Relaxed structures from a DFT study of H on Te's site in Bi3SbTe6 (R-3m)

They can include metastable forms and reference structures, such as a clean host or a free molecule. Learned potentials proposed many of the starting structures, and made any amorphous part.

A periodic cell (Bi18HSb6Te35, charge -2, net moment 1 μB), relaxed in DD-RSH-CAM with forces of up to 0.12 eV/Å left:
60
Lattice="-4.3691 -2.5225 -10.4233 8.7383 5.045 -10.4233 0 -15.1351 0" pbc="T T T"
Te 4.35 -12.574 -20.763
Te 4.311 -5.046 -20.763
Bi 4.301 -0.016 -18.756
Sb 4.291 -7.548 -18.743
Te 2.08 -13.858 -17.044
Te 4.307 -10.032 -16.99
Te 2.207 -6.305 -17.009
Te 4.323 -2.498 -16.976
H 5.197 2.085 -15.352
Bi 3.963 -12.281 -14.214
Te -0.04 -4.994 -14.165
Te 0.002 -12.612 -14.077
Te 2.229 -8.793 -14.1
Te 6.459 -8.774 -14.144
Te 4.323 -5.046 -14.141
Te 6.528 -1.152 -14.093
Te 2.079 -1.148 -14.145
Sb -0.031 -14.976 -12.469
Bi 6.381 -11.333 -12.485
Bi 0.048 -7.556 -12.451
Sb 4.264 -7.574 -12.491
Bi 4.274 0.177 -12.49
Bi -2.141 -11.343 -12.437
Bi -2.224 -3.733 -12.406
Bi 2.139 -3.725 -12.405
Bi 6.518 -3.741 -12.416
Te -2.226 -13.851 -10.358
Te 4.303 -10.056 -10.369
Te -2.236 -6.289 -10.386
Te 2.175 -6.274 -10.404
Te -0.042 -2.519 -10.355
Te 4.322 -2.489 -10.374
Te 6.509 1.289 -10.366
Te 2.138 -13.806 -10.346
Te -0.039 -10.069 -10.341
Te 6.531 -6.24 -10.349
Sb 4.279 -12.573 -8.384
Bi -2.159 -8.845 -8.412
Bi 6.4 -8.848 -8.416
Sb -0.015 -5.004 -8.405
Bi 2.11 -1.128 -8.42
Bi -2.276 -16.38 -8.317
Bi -0.065 -12.6 -8.326
Bi 2.145 -8.812 -8.326
Bi 4.317 -4.997 -8.329
Bi 6.546 -1.222 -8.311
Te -2.101 -3.837 -6.666
Te 2.069 -3.794 -6.66
Te 4.317 0.13 -6.651
Te -0.036 -15.119 -6.568
Te 2.189 -11.358 -6.629
Te -2.279 -11.34 -6.611
Te -0.031 -7.491 -6.646
Te 4.321 -7.549 -6.576
Te 2.181 -13.804 -3.674
Te -0.036 -10.047 -3.744
Te 2.108 -6.253 -3.691
Te -0.069 -2.562 -3.674
Bi -0.054 -12.555 -1.972
Sb -0.027 -4.998 -1.953

A periodic cell (Bi18HSb6Te35, charge -1, net moment 2 μB), relaxed in DD-RSH-CAM:
60
Lattice="-4.3691 -2.5225 -10.4233 8.7383 5.045 -10.4233 0 -15.1351 0" pbc="T T T"
Sb 4.352 -7.581 -18.817
Bi 4.323 -0.027 -18.822
Te 2.102 -13.902 -17.126
Te 4.355 -10.019 -17.12
Te 2.22 -6.351 -17.101
Te 4.35 -2.53 -17.051
Te -0.009 -12.673 -14.184
Te 2.209 -8.828 -14.169
Te 6.447 -8.834 -14.194
Te 4.346 -5.144 -14.188
Te -0.018 -5.04 -14.236
Te 2.12 -1.213 -14.187
Te 6.559 -1.213 -14.17
H 5.139 2.755 -13.34
Bi 2.213 -11.399 -12.552
Bi 4.336 0.108 -12.589
Sb 0.007 -15.118 -12.466
Bi -2.213 -11.341 -12.473
Bi -0.022 -7.554 -12.489
Sb 4.366 -7.592 -12.466
Bi -2.191 -3.78 -12.466
Bi 2.182 -3.789 -12.471
Bi 6.534 -3.785 -12.486
Bi 6.511 3.728 -12.473
Te -0.002 -10.119 -10.454
Te 6.522 -6.316 -10.453
Te 4.334 -2.473 -10.46
Te -4.316 -17.616 -10.36
Te -2.21 -13.863 -10.441
Te 2.158 -13.875 -10.394
Te 4.343 -10.117 -10.418
Te -2.219 -6.311 -10.443
Te 2.163 -6.311 -10.442
Te -0.005 -2.527 -10.434
Te 8.712 -2.522 -10.437
Te 6.518 1.265 -10.409
Bi 4.329 -4.982 -8.453
Bi -2.215 -16.405 -8.397
Bi -0.014 -12.645 -8.377
Sb 4.332 -12.618 -8.408
Bi -2.166 -8.875 -8.431
Bi 2.176 -8.823 -8.364
Bi 6.493 -8.832 -8.405
Sb -0.028 -5.038 -8.392
Bi 2.141 -1.236 -8.37
Bi 6.544 -1.261 -8.346
Te -2.286 -11.394 -6.671
Te 2.22 -11.38 -6.672
Te -0.024 -7.496 -6.679
Te -2.133 -3.811 -6.693
Te 2.096 -3.831 -6.679
Te 4.35 0.065 -6.664
Te -0.004 -15.122 -6.587
Te 4.339 -7.557 -6.643
Te 2.24 -13.833 -3.751
Te -0.026 -10.091 -3.815
Te 2.079 -6.261 -3.766
Te -0.034 -2.602 -3.759
Bi -0.024 -12.615 -2.058
Sb -0.019 -5.032 -2.03

A periodic cell (Bi18HSb6Te35, charge -1), relaxed in DD-RSH-CAM with forces of up to 0.14 eV/Å left:
60
Lattice="-4.3691 -2.5225 -10.4233 8.7383 5.045 -10.4233 0 -15.1351 0" pbc="T T T"
Bi 4.319 -0.031 -18.871
Sb 4.32 -7.581 -18.812
Te 2.116 -13.903 -17.15
Te 4.357 -10.006 -17.119
Te 2.215 -6.345 -17.106
Te 4.369 -2.525 -17.085
Te -0.022 -12.746 -14.154
Te 6.492 -8.778 -14.224
Te 0.014 -5.075 -14.221
Te 4.332 -5.122 -14.193
Te 2.052 -1.192 -14.153
Te 2.272 -8.967 -14.147
Te 6.474 -1.1 -14.147
H 5.351 3.039 -13.654
Bi 6.602 3.794 -12.558
Bi 2.311 -11.805 -12.508
Bi -2.201 -11.342 -12.457
Bi 0.042 -7.659 -12.508
Sb 4.33 -7.626 -12.486
Bi -2.156 -3.821 -12.46
Bi 2.185 -3.784 -12.454
Bi 6.486 -3.686 -12.511
Bi 4.031 0.37 -12.511
Sb -0.105 -15.185 -12.442
Te 2.17 -6.324 -10.46
Te 8.704 -2.51 -10.458
Te -2.21 -13.844 -10.407
Te 0.01 -10.155 -10.431
Te 4.367 -10.132 -10.432
Te -2.175 -6.324 -10.442
Te 6.534 -6.276 -10.446
Te 0.01 -2.54 -10.405
Te 4.313 -2.46 -10.429
Te 6.512 1.293 -10.428
Te -4.269 -17.593 -10.347
Te 2.084 -13.922 -10.329
Bi -2.166 -8.85 -8.47
Bi 6.493 -8.843 -8.451
Bi 4.349 -5.004 -8.476
Bi -2.213 -16.405 -8.37
Sb 4.344 -12.617 -8.372
Bi 2.182 -8.831 -8.398
Sb -0.043 -5.068 -8.387
Bi 6.547 -1.252 -8.384
Bi -0.094 -12.616 -8.277
Bi 2.132 -1.323 -8.273
Te 2.222 -11.366 -6.66
Te 4.356 -7.551 -6.67
Te -0.025 -7.505 -6.682
Te -2.123 -3.82 -6.693
Te 4.371 0.057 -6.652
Te -2.296 -11.344 -6.644
Te 2.13 -3.87 -6.644
Te 0.003 -15.123 -6.521
Te 2.203 -13.855 -3.756
Te -0.033 -10.053 -3.803
Te 2.09 -6.285 -3.766
Te 0.031 -2.59 -3.797
Sb -0.075 -5.042 -2.058
Bi -0.035 -12.565 -2.044
